Calculated properties

Formula, Symmetry, Case, Theory, Remark, Result
an extra Ag atom in amorphous SiO2 with one OH group to six Si, -, "charge +2, mean over cells' lowest sites", r²SCAN, this method missed its lab check; the glass is a bond-switching model; an electronic state is unsure, nearest-neighbor distance of Ag 2.17 Å
ZnS, "F-43m, no. 216", "interstitial Ag at the core of the 30° Shockley partial dislocation with Zn core atoms, Burgers vector 1/6⟨112⟩, line along ⟨110⟩, glide plane (111), core structure: glide set, unreconstructed, one defect per 15.2 Å of line", r²SCAN, -, "shortest bond length of Ag at the dislocation core in the +1 charge state 2.56 Å; q_Löwdin(Ag) at the dislocation core, defect charge q = +1 0.54 e; distance from the dislocation core center to the most stable site, q = +1 1.7 Å; excess Voronoi volume, in the undecorated dislocation core, of the lowest-energy site for defect charge +1 5.2 %"